## wolframite-type zinc tungstate
r²SCAN results
lattice contribution to the thermal conductivity at 300 K, maximized over direction (Boltzmann equation, r2SCAN functional): 6.42 W/m-K

## rhombohedral strontium tellurite (SrTeO3) (R-3, no. 148)
r²SCAN results
lattice contribution to the thermal conductivity at 300 K, maximized over direction (Boltzmann equation, r2SCAN functional): 1.03 W/m-K

## chalcopyrite silver aluminium sulfide
r²SCAN results
lattice contribution to the thermal conductivity at 300 K, maximized over direction (Boltzmann equation, r2SCAN functional): 1.14 W/m-K

## monoclinic Cu2ZnIn2S5 (Cm, no. 8)
r²SCAN results
lattice contribution to the thermal conductivity at 300 K, maximized over direction (Boltzmann equation, r2SCAN functional): 8.69 W/m-K
lattice thermal conductivity enhancement on isotopic purification at 300 K (r2SCAN): 0.5 %